Calculated properties

Ba6Mg2In intermetallic (Fmmm) by r2SCAN+SOC => N(E) within ~0.4 eV of EF 0.998 states/eV per atom
In5N2As2Sb (Cm), neutral As vacancy (site 2 of 2), 30-atom cell by HSE06 => N(E) within ~0.4 eV of EF 0.090 states/eV per atom
Mg5Zn4Al4 intermetallic (P-1), neutral antisite Zn on the Mg sublattice (4-fold site), 26-atom cell by HSE06 => N(E) within ~0.4 eV of EF 0.339 states/eV per atom
hafnium nitride Hf2N (Pnnm) by BEEF-vdW => N(E) within ~0.4 eV of EF 0.474 states/eV per atom